{"formula": "silanol-terminated SiO2 (α-cristobalite, (101) face) with 4.9 single ≡Si–OH sites per nm²", "case": "Al atom (bonded to 3 C, and to O of the surface) of intact adsorbed AlMe3, surface concentration Γ = 0.61 nm⁻²", "xc": "r²SCAN+rVV10", "shortest Al–C bond length [angstrom]": 1.96, "largest bonded Al–C distance [angstrom]": 1.99, "Al–O bond length to the surface [angstrom]": 2.01, "height relative to the topmost heavy atom of the surface before adsorption [angstrom]": 1.8}
{"formula": "3-hexyne adsorbed on Ru(0001), with a full layer of H in fcc hollows", "case": "not dissociated, surface concentration 0.99E14 cm-2", "xc": "r²SCAN+rVV10", "remark": "at best metastable, as a reacted form is lower in r2SCAN+rVV10; a bond of the surface opens", "minimum C-Ru distance between adsorbate C and surface Ru [angstrom]": 2.07, "minimum C-H distance between adsorbate C and surface H [angstrom]": 1.13, "largest adsorption-induced change in C-C bond length [angstrom]": 0.195}
{"formula": "NiAs-type niobium(II) sulfide", "case": "at the r2SCAN equilibrium geometry", "xc": "r²SCAN with spin–orbit coupling + Boltzmann transport with a constant mean free path", "remark": "the same calculation in r2SCAN missed its lab check; the lattice has imaginary phonons at 295 K in one or more functionals", "apparent carrier concentration from the magnitude of the mean Hall coefficient at 295 K [×10²² cm⁻³]": 4.36, "μH/λ at 295 K (mean free path λ in nm) [cm2/V·s]": 1.79}
{"formula": "reaction Rh(C2H4)2(acac)(g) + 43/2 O3(g) → Rh(s) + 7 CO2(g) + 2 CO(g) + 43/2 O2(g) + 15/2 H2O(g)", "case": "acac: acetylacetonate", "xc": "rev-vdW-DF2", "remark": "this method missed its lab check, putting depositions too far uphill", "ΔEel for the reaction [eV]": -71.07, "Gibbs free energy of reaction at 200 °C and 1 bar partial pressure of each gas [eV]": -81.65, "Gibbs free energy of reaction at 300 °C and 1 bar partial pressure of each gas [eV]": -83.90, "Gibbs free energy of reaction at 400 °C and 1 bar partial pressure of each gas [eV]": -86.09}